Within PBEsol on HSE06 geometries, the Y interstitial (Y_{i}) in diamond cubic Si (Fd-3m) (charge +1, spin 1, about C3v symmetry, nucleus: Si with 4 Si at 2.34 to 2.36 Å, 4.55 Å from the atom with the most spin, mean of 6 alike) (remark: the ground state is unsure) is found to have a net spin on the atom (in its Voronoi cell) of 0.012 electrons.